First-principles data

crystal, system, functional, remark, result
Mo(CH2CHCH2)(CO) on the (110) surface of molybdenum, -, rev-vdW-DF2, -, adsorbate net charge from Bader charge analysis -1.54 e; work function change upon adsorption at one adsorbate per 1.12 nm² -0.42 eV; highest harmonic vibrational frequency of the adsorbate 3046 1/cm
RuO adsorbed on Ru(0001) precovered with 3.9 C per nm², 1.02 nm² cell, rev-vdW-DF2, the search may have missed a lower arrangement of the layer, adsorbate net charge from Bader charge analysis 0.21 e; change in work function due to adsorption 0.36 eV; highest harmonic vibrational frequency of the adsorbate 929 1/cm